ωB97X-D3(BJ) predicts that the encounter complex of Si(CH3)3(OCH3) and Si(OH)(CH3)(OSiH3)2 on the gas-phase pathway to Si(CH3)(OSiH3)2(OSi(CH3)3) and CH3OH (singlet; second reactant: a molecular model of a silanol beside a methyl; surface modeled: a low-k organosilicate) has a d(Si–O) for the bond broken by the reaction of 1.68 Å, a MBO of the Si–O bond that breaks in the reaction of 0.96, a d(H–O) for the bond broken by the reaction of 0.98 Å, a MBO of the H–O bond that breaks in the reaction of 0.89, a Si–O separation for the bond created by the reaction of 3.77 Å and a silicon-oxygen bond order from Mayer analysis for the bond that the reaction forms of 0.00.